First-principles data

DFT-PBEsol run on Ni2Co2RuSi10 (#160), -1.5% strain applied along the [1-100] axis finished: lattice constant a = 3.746 angstrom, lattice parameter c = 47.72 angstrom, D_calc = 5.244 g/cm^3, average distance from each atom to its closest neighbor = 2.297 angstrom, minimum distance from Co to its nearest neighbors = 2.260 angstrom, longest center-to-vertex distance in the Co coordination polyhedron = 2.334 angstrom
DFT-PBE run on rocksalt CaS (#225) finished: lattice constant a = 5.707 angstrom, D_calc = 2.577 g/cm^3, average distance from each atom to its closest neighbor = 2.854 angstrom, minimum distance from Ca to any other atom = 2.854 angstrom [experiment: a = 5.689 Å (rock salt, 298 K, X-ray diffraction), density = 2.602 g/cm³ (oldhamite, X-ray)]